First-principles data

orthorhombic Ga3 N7 Sc4 (Immm) was studied in PBEsol, where its bulk modulus equals 215 GPa.